Simulation summary

C (space group Fd-3m), Hg on C's site, charge +1, spin 3/2, about Td symmetry, nucleus: Hg with 4 C at 1.94 Å, part of the defect, 1.94 Å from the atom with the most spin
functional: r2SCAN on HSE06 geometries
remark: the isotropic part lacks core polarization
isotropic ¹⁹⁹Hg hyperfine coupling a: -1316 MHz
axial ¹⁹⁹Hg hyperfine coupling b (A∥ = a + 2b): 0.00 MHz